Within r²SCAN+rVV10, a Cl atom (bonded to Ti of the surface) of reacted SiMe3Cl (split into C3H9Si (on N and Ti) and Cl (on Ti)) on bare TiN(100) surface (adsorbed at a surface density of 0.86 × 10¹⁴ per cm²) (remark: other products may be lower) is found to have an adsorbate–substrate bond distance d(Cl–Ti) of 2.40 Å and a vertical distance above the highest heavy atom of the adsorbate-free surface of 2.4 Å.